DFT results

gaseous SnCl(NMe2)2⁺ (singlet, cation of: chlorobis(dimethylamido)tin) was studied in r2SCAN-D4//ωB97X-D3(BJ) (remark: a ground state's spin is unsure), where its singlet–triplet electronic energy gap (E$_{T}$ − E$_{S}$) equals -0.31 eV.
Within ωB97M-V//PBE0-D3(BJ), the gas-phase reaction CH3Br → CH3 + Br is found to have a ΔH$_{diss}$(298 K) of the bond of 285.4 kJ/mol, a reaction Gibbs energy, Δ$_{r}$G, at T = 298 K and p = 1 bar of 248 kJ/mol, a reaction Gibbs energy, Δ$_{r}$G, at T = 500 K and p = 1 bar of 222 kJ/mol and a reaction Gibbs energy, Δ$_{r}$G, at T = 700 K and p = 1 bar of 196 kJ/mol.
Si3Ge (P-4m2) with In on 6.25% of the Ge sites (7.5×10²⁰ cm⁻³) (ordered alloy, periodic array of neutral dopants, at the undoped r2SCAN lattice, no spin-orbit coupling) was studied in DFT-r2SCAN (remark: not checked against measurements), where its E$_{v}$(doped) − E$_{v}$(undoped) for the lowest sublevel of the split edge equals -0.860 eV, its spectral weight of the lowest sublevel of the split valence band edge equals 8 %, its doping-induced shift of the second-lowest sublevel of the split valence band edge equals 0.155 eV and its spectral weight of the second-lowest sublevel of the split valence band edge equals 90 %.
tetragonal P42/nmc ZrO$_{2}$ with Lu and Ta substituting 12.5% and 12.5% of the cations, respectively (fully relaxed Zr$_{24}$Lu$_{4}$Ta$_{4}$O$_{64}$ supercell, one special quasi-random structure) was studied in r2SCAN+rVV10 (remark: not checked against measurements), where its Hill average of the bulk modulus, K$_{H}$ equals 195 GPa and its isotropic aggregate shear modulus, (G$_{V}$ + G$_{R}$)/2 equals 69 GPa.
Within DFT-HSE06, D019 CdMg$_{3}$ (after r2SCAN structural relaxation) is found to have a G/A (ballistic) across (0001) of 0.476 ×10¹⁵ S/m², a G/A (ballistic) across (10$\bar{1}$0) of 0.512 ×10¹⁵ S/m², a G/A (ballistic) across (11$\bar{2}$0) of 0.527 ×10¹⁵ S/m² and a G/A (ballistic) across (10$\bar{1}$1) of 0.522 ×10¹⁵ S/m².
PH$_{3}$ adsorbed on the Al/Ir termination of IrAl(110) was studied in r2SCAN+rVV10//rev-vdW-DF2 (remark: the same calculation in rev-vdW-DF2 missed its lab check on binding energies), where its harmonic Gibbs free energy of adsorption at 10 Pa and 200 °C equals -0.88 eV, its harmonic Gibbs free energy of adsorption at 10 Pa and 300 °C equals -0.65 eV and its harmonic Gibbs free energy of adsorption at 10 Pa and 400 °C equals -0.42 eV.
Within DD-RSH-CAM, Ni incorporated on the W sublattice in 2H-WSe$_{2}$ (P6$_{3}$/mmc, hexagonal) (remark: less sure for a partly filled d or f shell; this method missed its lab check) is found to have an acceptor ionization energy (0/−) of 0.52 eV, a (0/−) level's depth below the conduction band minimum of 0.99 eV, a (−/2−) level relative to the valence band maximum of 1.16 eV and a (−/2−) level's depth below the conduction band minimum of 0.35 eV.
Within r2SCAN+rVV10, a pseudomorphic Ir overlayer on V(100) (coverage of 1 monolayer) (remark: the slab's magnetism may be an artefact) is found to have a workfunction of 4.63 eV, a d$_{min}$ between first-ML atoms and substrate V of 2.48 Å, a q$_{Bader}$ per atom (first layer) of -0.95 e, an absolute value of the Hirshfeld-projected spin moment per atom, top layer of 0.00 μ_B and a surface-layer d-band centre with respect to the Fermi level of -2.30 eV.
Σ3 (55$\bar{7}$)/($\bar{1}$$\bar{1}$3)[1$\bar{1}$0] ATGB in fcc Ag was studied in DFT-r2SCAN (remark: not checked against measurements; the work of separation may be too high; may not be converged; may depend on the cell's size), where its work of separation, W$_{sep}$ equals 1.70 J/m².
Within DFT-PBEsol, Ruddlesden-Popper Sr4Ti3O10 with 1 La for Sr and 1 Al for Ti in 2 formula units (lowest arrangement found, stress-free, space group C2, the ideal Ruddlesden-Popper cell's axes a ≤ b, single domain at 0 K and fixed strain) (remark: the same calculation in r2SCAN+rVV10 missed its lab check; a very soft mode makes the permittivity uncertain along one axis; functionals disagree over twofold along one direction; the soft mode is very sensitive to the pseudopotentials; its symmetry isn't settled) is found to have a minimum eigenvalue of the total (electronic + ionic) dielectric tensor of 29.2, an intermediate principal component of the diagonalized static dielectric tensor of 123 and a static dielectric constant κ along the highest-permittivity principal axis of 640.
CHCHN(a) → C$_{2}$H$_{2}$(a) + N(a) on the Si-terminated (111) face of NiSi$_{2}$ was studied in RPBE//rev-vdW-DF2 (remark: not checked against measurements), where its reaction energy for separately adsorbed reactants and products equals 1.16 eV.
Within PBE0-D3(BJ)//ωB97X-D3(BJ), the gas-phase bond fission of NbH$_{4}$ yielding NbH$_{3}$ + H (remark: not checked against measurements; a structure keeps a stray imaginary mode) is found to have a BDE at 0 K of 2.63 eV.
Within PBEsol + Boltzmann transport with a constant mean free path, La10Si8O3 (P6/mmm) (r2SCAN structure) (remark: not checked against measurements) is found to have a three-axis-averaged transverse orbital Δρ/ρ(0) at Bℓ = 100 T nm (ℓ the mean free path) of 6.4 %, a three-axis-averaged transverse orbital Δρ/ρ(0) at Bℓ = 1000 T nm (ℓ the mean free path) of 120 %, an orbital Δρ/ρ (B ∥ I, three-axis average, Bℓ = 100 T nm) of 3.8 % and an orbital Δρ/ρ (B ∥ I, three-axis average, Bℓ = 1000 T nm) of 43 %.
the [Al(C$_{7}$H$_{3}$NO$_{4}$)(H$_{2}$O)$_{3}$]⁺ cation in water (octahedral, singlet, ligand bound by 2 carboxyl O and 1 ring N; ligand, in any protonation state: dipicolinate) was studied in B3LYP-D4/C-PCM with no outer waters, where its maximum harmonic frequency ω$_{max}$ equals 3805 cm-1.
SiCl$_{2}$ adsorbate on a clean NiSi(010) substrate, space group Pnma (No. 62, standard setting), b shortest (intact molecule, surface coverage 0.89 nm^-2) was studied in rev-vdW-DF2 (remark: may include a relaxation of the slab itself; the thin slab distorts; the surface is metastable, as it has a lower form; at best metastable, as a reacted form is lower in r2SCAN+rVV10), where its shortest bond length between adsorbate Si and surface Si equals 2.33 Å.
Within DFT-r2SCAN, a vacant Zn site paired with Sn incorporated on the In sublattice in ZnGaInO$_{4}$ (P2/m, monoclinic) (row-ordered Ga/Zn, charge state -1, at the In site coordinated by 6 O (2.17–2.23 Å)) is found to have a Bader atomic charge at a single Zn site (distance to defect centre: 4.6 Å) of 1.35 e and a Bader atomic charge at a single Ga site (distance to defect centre: 4.6 Å) of 1.94 e.